Formula & System & Method & Remark & Result \\
\hline
complex of Zr_W and a nearby H adatom in unsupported monolayer 2H-WS2 & - & r²SCAN+rVV10 & the same atoms are lower as another defect; such values missed their lab check & (0/-1) thermodynamic transition level above the valence band edge 0.70 eV; (0/-1) thermodynamic transition level below the conduction band edge 1.27 eV; (0/-1) charge transition level relative to the vacuum level -5.25 eV \\
amorphous indium gallium oxide (In:Ga = 2:1 in atomic ratio) with interstitial oxygen & at a site where it rests at charge 0 as a peroxide ion, with O bonded to Ga at 1.96 Å, Ga at 2.23 Å, and O bonded to Ga at 1.96 Å, In at 2.28 Å & r²SCAN & a learned potential made the glass; not checked against measurements, and a related check on crystals missed; one site in one model & (0/-2) thermodynamic transition level above the valence band edge 0.90 eV \\